Computed values

crystal	theory	result
Zn$_{0.125}$Cd$_{0.875}$S$_{0.5}$Te$_{0.5}$/In$_{0.1875}$Ga$_{0.8125}$As$_{0.1875}$Sb$_{0.8125}$ heterojunction, (110) orientation, at the in-plane lattice constant of GaSb	HSE06 with spin–orbit coupling	hole barrier from the first layer into the second layer -1.060 eV; calculated band gap E$_{g}$ of the first layer 1.378 eV; calculated band gap E$_{g}$ of the second layer 0.342 eV
Pt2Sn3 on 4H-SiC(000-1)	DFT (r2SCAN)	interfacial energy γ 1.17 J/m²